DFT results

With PBEsol, we obtain for RbLiGa2S4 [I-4] a bulk modulus K of 32 GPa.
With PET-OMAD-S+D3(BJ) (machine-learned potential), we obtain for Li4ZrS4 [I-42m] a bulk modulus K of 31 GPa.
With PET-OMat-S (machine-learned potential), we obtain for Ag1 S2 Y1 [P2/m] a bulk modulus K of 55 GPa.
With HISS, we obtain for Cs4 K2 Rb2 S3 Se1 [Fmm2] a bulk modulus K of 16 GPa.
Calculations on Pt1 Ti2 W1 [P4/mmm] with PET-OMAD-S (machine-learned potential) yield a bulk modulus K of 192 GPa.
With LDA, we obtain for Al2 Ga1 N4 Sc1 [P3m1] a bulk modulus K of 189 GPa.
Calculations on Cs1 F6 Tc1 [Fm-3m] with PBEsol yield a bulk modulus K of 11 GPa.
With PBEsol, we obtain for Hf1 N1 Sc2 [Immm] a bulk modulus K of 107 GPa.
With SevenNet-0 (machine-learned potential), we obtain for Al1 Mg2 Pt1 [P63/mmc] a bulk modulus K of 96 GPa.
Calculations on Al4 As3 P1 [C2/m] with PBEsol yield a bulk modulus K of 93 GPa.
Calculations on Sr2SiO4 [Fddd] with HSE06 yield a bulk modulus K of 90 GPa.
With PBEsol, we obtain for ZrGaTl2 [I4/mmm] a bulk modulus K of 85 GPa.
Calculations on Ta3 W2 Zr1 [P4/mmm] with HSE12 yield a bulk modulus K of 198 GPa.
Calculations on Pd5Al [C2/m] with PET-MAD-S 1.6 (machine-learned potential) yield a bulk modulus K of 168 GPa.
With PET-MAD-S 1.6 (machine-learned potential), we obtain for Ag1 Al1 Au2 [P4/mmm] a bulk modulus K of 109 GPa.
Calculations on Ge1 Sn1 [Pmma] with PBEsol yield a bulk modulus K of 52 GPa.
With PBEsol, we obtain for BeAg2SiS4 [I-42m] a bulk modulus K of 78 GPa.
With PET-MAD-S 1.6 (machine-learned potential), we obtain for ZrRu2Sb [P4/mmm] a bulk modulus K of 166 GPa.
With PBEsol, we obtain for Mn2 Pb1 [P63/mmc] a bulk modulus K of 90 GPa.
Calculations on Al2 N4 Zn1 Zr1 [Pm] with PBEsol yield a bulk modulus K of 171 GPa.
Calculations on As1 K1 Li1 Na1 [R3m] with PBEsol yield a bulk modulus K of 17 GPa.
With MACE-MPA-0+D3(BJ) (machine-learned potential), we obtain for Ag2 Ba2 Bi2 S1 Se5 [Pm] a bulk modulus K of 42 GPa.
With PET-OMat-S (machine-learned potential), we obtain for As2 Mg1 Zn2 [P-3m1] a bulk modulus K of 55 GPa.
With PET-OMat-S (machine-learned potential), we obtain for W3Mo3Ru2 [P-4m2] a bulk modulus K of 263 GPa.
With r2SCAN, we obtain for C1 Si7 [I-42m] a bulk modulus K of 117 GPa.
With PBEsol, we obtain for La1 O2 Rb1 [R-3m] a bulk modulus K of 72 GPa.
With PBEsol, we obtain for Ca1 O5 Pb1 Zr1 [P-1] a bulk modulus K of 129 GPa.
With PBEsol, we obtain for Hf1 Mo2 N4 Ti1 [P2/m] a bulk modulus K of 323 GPa.
With MACE-MPA-0+D3(BJ) (machine-learned potential), we obtain for Hf2 S2 Se4 Ti1 [C2/m] a bulk modulus K of 43 GPa.
With PBEsol, we obtain for Ag2 Hf1 In1 [Fm-3m] a bulk modulus K of 124 GPa.
With PBEsol, we obtain for C3 Mg2 N6 Zn1 [C2/m] a bulk modulus K of 108 GPa.
Calculations on In1 S2 Y1 [R-3m] with r2SCAN yield a bulk modulus K of 47 GPa.